Calculated properties

According to r2SCAN+rVV10, monoclinic (P21/c) ZrO2 with Y on 3.12% of the cation sites and H on 1.56% of the anion sites (stress-free, one quasi-random Zr31YO63H cell) has a monoclinic angle of 99.2 degrees and a volume per cation site of 35.22 Å³. At the r2SCAN+rVV10 level, monoclinic (P21/c) HfO2 with Y on 12.5% of the cation sites and Mo on 6.25% of the cation sites (stress-free, one quasi-random Hf26Y4Mo2O64 cell) shows a monoclinic angle of 99.1 degrees and a volume per cation site of 34.70 Å³.